Computed values

Q: What does DFT (r2SCAN) give for Ca2Ag2In (C2/c)?
A: The ε2 at 3 eV excluding the intraband (Drude) term is 3.4 and the ε2 at 5 eV excluding the intraband (Drude) term is 4.2.

Task: estimate the DFT (r2SCAN) result for orthorhombic silver antimonide (Ag5Sb) (Cmmm).
Answer: ε2 at 0.5 eV excluding the intraband (Drude) term 68, ε2 at 0.75 eV excluding the intraband (Drude) term 35, ε2 at 1 eV excluding the intraband (Drude) term 28, ε2 at 1.25 eV excluding the intraband (Drude) term 24, ε2 at 1.5 eV excluding the intraband (Drude) term 18 and ε2 at 2 eV excluding the intraband (Drude) term 15

Task: estimate the DFT (r2SCAN) result for tetragonal NbNi3Zn2 intermetallic (P4/mmm).
Answer: ε2 at 3 eV excluding the intraband (Drude) term 12 and ε2 at 5 eV excluding the intraband (Drude) term 9.4

Task: estimate the DFT (r2SCAN) result for orthorhombic Ir6GaAl5 intermetallic (Cmmm).
Answer: ε2 at 0.5 eV excluding the intraband (Drude) term 17, ε2 at 0.75 eV excluding the intraband (Drude) term 27, ε2 at 1 eV excluding the intraband (Drude) term 28, ε2 at 1.25 eV excluding the intraband (Drude) term 24, ε2 at 1.5 eV excluding the intraband (Drude) term 20 and ε2 at 2 eV excluding the intraband (Drude) term 14

Task: estimate the r2SCAN+U result for trigonal Cu1 O6 Sb1 Te1 (P-31c).
Answer: ε2 at 3 eV excluding the intraband (Drude) term 1.2 and ε2 at 5 eV excluding the intraband (Drude) term 1.6

Task: estimate the DFT (r2SCAN) result for La3Ir2Cu2Si4 (Immm).
Answer: ε2 at 0.5 eV excluding the intraband (Drude) term 40, ε2 at 0.75 eV excluding the intraband (Drude) term 24, ε2 at 1 eV excluding the intraband (Drude) term 24, ε2 at 1.25 eV excluding the intraband (Drude) term 15, ε2 at 1.5 eV excluding the intraband (Drude) term 16 and ε2 at 2 eV excluding the intraband (Drude) term 15

Task: estimate the DFT (r2SCAN) result for cubic BaFeAl3 intermetallic (Pm-3m).
Answer: ε2 at 0.5 eV excluding the intraband (Drude) term 12, ε2 at 0.75 eV excluding the intraband (Drude) term 5.4, ε2 at 1 eV excluding the intraband (Drude) term 13, ε2 at 1.25 eV excluding the intraband (Drude) term 14, ε2 at 1.5 eV excluding the intraband (Drude) term 10 and ε2 at 2 eV excluding the intraband (Drude) term 18

Q: What does DFT (r2SCAN) give for tetragonal copper tin arsenide (CuSnAs2) (I-42d)?
A: The ε2 at 0.5 eV excluding the intraband (Drude) term is 13, the ε2 at 0.75 eV excluding the intraband (Drude) term is 9.7, the ε2 at 1 eV excluding the intraband (Drude) term is 23, the ε2 at 1.25 eV excluding the intraband (Drude) term is 12, the ε2 at 1.5 eV excluding the intraband (Drude) term is 6.7 and the ε2 at 2 eV excluding the intraband (Drude) term is 6.6.

Task: estimate the DFT (r2SCAN) result for Ni2CuSb (Fm-3m).
Answer: ε2 at 0.5 eV excluding the intraband (Drude) term 5.8, ε2 at 0.75 eV excluding the intraband (Drude) term 2.2, ε2 at 1 eV excluding the intraband (Drude) term 2.3, ε2 at 1.25 eV excluding the intraband (Drude) term 5.9, ε2 at 1.5 eV excluding the intraband (Drude) term 7.4 and ε2 at 2 eV excluding the intraband (Drude) term 5.7

Q: What does DFT (r2SCAN) give for orthorhombic CaAg6Au6 intermetallic (Immm)?
A: The ε2 at 0.5 eV excluding the intraband (Drude) term is 79, the ε2 at 0.75 eV excluding the intraband (Drude) term is 43, the ε2 at 1 eV excluding the intraband (Drude) term is 28, the ε2 at 1.25 eV excluding the intraband (Drude) term is 20, the ε2 at 1.5 eV excluding the intraband (Drude) term is 12 and the ε2 at 2 eV excluding the intraband (Drude) term is 6.0.

Task: estimate the DFT (r2SCAN) result for tetragonal Ni2AgGa2 intermetallic (P4/mbm).
Answer: ε2 at 0.5 eV excluding the intraband (Drude) term 33, ε2 at 0.75 eV excluding the intraband (Drude) term 21, ε2 at 1 eV excluding the intraband (Drude) term 16, ε2 at 1.25 eV excluding the intraband (Drude) term 14, ε2 at 1.5 eV excluding the intraband (Drude) term 17 and ε2 at 2 eV excluding the intraband (Drude) term 24

Task: estimate the DFT (r2SCAN) result for tetragonal strontium calcium rhodium germanide (SrCaRh2Ge2) (P4mm).
Answer: ε2 at 0.5 eV excluding the intraband (Drude) term 20, ε2 at 0.75 eV excluding the intraband (Drude) term 20, ε2 at 1 eV excluding the intraband (Drude) term 20, ε2 at 1.25 eV excluding the intraband (Drude) term 17, ε2 at 1.5 eV excluding the intraband (Drude) term 15 and ε2 at 2 eV excluding the intraband (Drude) term 17